First-principles data

r2SCAN run on Ca5Al2N4 (Cmce) finished: elastic constant (C11) = 148 GPa, elastic constant (C12) = 42.4 GPa, elastic constant (C13) = 40.4 GPa, elastic constant (C22) = 154 GPa, elastic constant (C23) = 36.1 GPa, elastic constant (C33) = 138 GPa